Calculated properties

transition-state theory on ωB97M-V//r2SCAN+rVV10 gives (cyclopentadienyl)tris(dimethylamido)hafnium adsorbed on a full inhibitor layer of trimethoxy(phenyl)silane (bound by SiPh(OMe)3 + H* → SiC8H11O2* + CH4O; 2.1 per nm²) on amorphous SiO2 with 4.1 OH/nm² (surface cell area 1.45 nm²) (remark: not checked against measurements; one patch of a glass that a learned potential made; the slab has a lower form; with estimated vibrations) a Arrhenius activation energy of molecular desorption (250 °C) of 0.76 eV, a log10 of the rate constant of molecular desorption in s⁻¹ (150 °C) of 10.0, a log10 of the rate constant of molecular desorption in s⁻¹ (250 °C) of 11.8 and a log10 of the rate constant of molecular desorption in s⁻¹ (350 °C) of 12.9. transition-state theory on HSE06-D3(BJ)//r2SCAN+rVV10 predicts that dicarbonyl(cyclopentadienyl)(ethyl)ruthenium adsorbed on non-crystalline Si3N4 with 4.3 surface NH2 and 4.3 surface NH per square nanometer (surface cell area 1.16 nm²) (remark: not checked against measurements; one patch of a glass that a learned potential made; the slab has a lower form) has a Arrhenius activation energy of molecular desorption (250 °C) of 0.80 eV, a log10 of the rate constant of molecular desorption in s⁻¹ (150 °C) of 8.2, a log10 of the rate constant of molecular desorption in s⁻¹ (250 °C) of 10.0, a log10 of the rate constant of molecular desorption in s⁻¹ (350 °C) of 11.2 and a log10 of the rate constant of molecular desorption in s⁻¹ (450 °C) of 12.1.